Zr2ScKO6 (No. 38) | r2SCAN0 | computed band gap 6.2 eV
TaTiSi4 (No. 22), uniaxially strained by +1.5% along [100] | LAK | average DOS within approximately ±0.2 eV of the Fermi level 0.234 states/eV per atom
Hg2Zn2S3Se (No. 25), uniaxially strained by -1.6% along [100] | PBE | mean atomic volume 24 A^3/atom
Ge5Se4Te (C2/m) | r2SCAN | mean atomic volume 23 A^3/atom
VSnLa3O8 (No. 63) | PBE+U | formation energy -3.2 eV atom⁻¹
Al2GaScO6 (No. 146) | GW (G₀W₀@PBE) | computed band gap 6.2 eV
In2Ga2N3F3 (R3) | LDA | mean atomic volume 13 A^3/atom
V2NbTa5C8 (No. 10) | LDA | average DOS within approximately ±0.4 eV of the Fermi level 0.390 states/eV per atom
LiCaGaAs2 (P3m1), -1.2% biaxial strain in the (0001) plane | PBE | softest optical mode frequency at q = 0 (negative if unstable) 90.17 cm^-1
rock-salt indium monoantimonide | MACE-MPA-0 (machine-learned potential) | bulk modulus B 46 GPa; vs observed: InSb (zincblende, F-43m): bulk modulus 47 GPa
CsCl-type nickel monoaluminide, under biaxial strain of +0.5% in the (001) plane | PBE | average DOS within approximately ±0.2 eV of the Fermi level 0.426 states/eV per atom | average Fermi velocity 7.246 10⁵ m/s | total energy per atom referenced to zero strain 0.195 meV per atom | average of the two in-plane principal stresses (tension taken as positive) 0.559 GPa
NbSiCSn (Pmm2) | rev-vdW-DF2 | formation energy 0.5 eV atom⁻¹